{"formula": "SnGe3O8", "sg": "P3221", "xc": "a search for hops corrected in HSE06 (with a learned potential, which alone relaxed some or all structures)", "HSE06-calculated migration energy Em of Cu_i along the easiest route [eV]": 0.161}
{"formula": "nordenskiöldine (CaSn(BO3)2)", "xc": "r2SCAN+rVV10", "compression modulus [GPa]": 134}
{"formula": "Ag8CuHg4Ge3O16", "sg": "P1, no. 1", "xc": "DFT-r2SCAN", "remark": "the magnetic order is undecided", "largest local moment [μB]": 0.10, "volume magnetization μ0M [T]": 0.03, "spin polarization ratio at the Fermi energy (absolute value) [%]": 80}
{"formula": "LaGe", "sg": "Pnma", "case": "(001) surface", "xc": "PET-MAD, on structures that it relaxed and DFT didn't", "remark": "on (001), N next to La, H to Ge and La", "dissociation barrier of adsorbed NH3 (MLIP, on MLIP-relaxed structures) [eV]": 0.54, "NH3 dissociation TS energy from a machine-learning potential on structures it optimized [eV]": -0.309, "MLIP energy of adjacent coadsorbed NH3 fragments (MLIP-relaxed structures) [eV]": -1.38}
{"formula": "Mg7NiO8", "sg": "P4/mmm", "xc": "DFT-HSE06", "magnetic moment [μB per atom]": 0.00}
{"formula": "ZrPtGa (112) surface", "sg": "Pnma, no. 62", "xc": "DFT-r2SCAN", "vacuum work function [eV]": 4.29}
{"formula": "rock-salt CaO", "sg": "Fm-3m", "xc": "G₀W₀@r2SCAN", "offset of the lowest direct bandgap above the fundamental bandgap in one-shot GW before excitonic corrections [eV]": 0.45}
{"formula": "Nb6InBi", "sg": "Pm-3, no. 200", "xc": "r2SCAN+rVV10", "average volume per atom [A^3/atom]": 18.8}
{"formula": "LaPt (111) surface", "sg": "Cmcm, no. 63", "xc": "r2SCAN+rVV10", "vacuum work function [eV]": 3.03}
{"formula": "Mo2O5", "sg": "Pmmn", "xc": "r2SCAN+U", "magnetic moment [μB per atom]": 0.00}
{"formula": "Sr8Cr7O28(SeO4)", "sg": "P1, no. 1", "case": "(100) surface, no spin", "xc": "DFT-r2SCAN", "surface energy [J/m2]": 0.39}
{"formula": "CuHg2GaS4", "sg": "Cm, no. 8", "xc": "DFT-HSE06", "computed band gap Eg [eV]": 0.69}
{"formula": "CuZnGaSe3 (51-2) surface", "sg": "Cm, no. 8", "xc": "DFT-r2SCAN", "surface energy [J/m2]": 0.44}
{"formula": "Cu4ScRh3(SO4)8", "sg": "C2/m, no. 12", "xc": "DFT-HSE06", "formation energy per atom [eV atom⁻¹]": -1.31}
{"formula": "Nd2ScSi2 (221) surface", "sg": "P4/mbm, no. 127", "xc": "DFT-r2SCAN", "surface energy [J/m2]": 1.30}
{"formula": "Cs2Ag2ZrTe4", "sg": "C222, no. 21", "xc": "HSE06+D3", "magnetic moment [μB per atom]": 0.00}